Calculated properties

Task: estimate the r²SCAN with half a core hole result for a hydroxyl's O at interstitial H (charge +1) in glassy InGaZnO₄ (remark: such values missed their lab check; a learned potential made the glass; some sites aren't minima in HSE06; some sites include a lasting rearrangement of the glass).
Answer: onset of the O K-edge absorption (where the cross-section reaches 0.25 Mb, with 1 eV broadening, calibrated to ZnO's measured peak, mean over the 11 sites where it's bonded to 1 In and 2 Zn) 533.72 eV, centroid of the O K-edge absorption (over 528 to 548 eV, with 1 eV broadening, calibrated to ZnO's measured peak, mean over 61 sites) 540.13 eV, centroid of the O K-edge absorption (over 528 to 548 eV, with 1 eV broadening, calibrated to ZnO's measured peak, lowest of 61 sites) 539.52 eV, centroid of the O K-edge absorption (over 528 to 548 eV, with 1 eV broadening, calibrated to ZnO's measured peak, highest of 61 sites) 540.71 eV, scatter (1σ) of the centroid of the O K-edge absorption (over 61 sites) 0.26 eV and centroid of the O K-edge absorption (over 528 to 548 eV, with 1 eV broadening, calibrated to ZnO's measured peak, mean over the 4 sites where it's bonded to 1 Ga and 1 Zn) 540.08 eV